Compound; System; Method; Remark; Stable charge with the Fermi level at the VBM of 4H-SiC [e]; Stable charge with the Fermi level at the CBM of 4H-SiC [e]
interstitial H near the interface of SiO2 on 4H-SiC(11-20); 4.3 Å into the amorphous SiO2 from interface 1, bonded to 1 O at charge +1, bonded to 1 Si at charge -1; HSE06 hybrid DFT; "one site in one model; shallow levels aren't counted"; 1; -1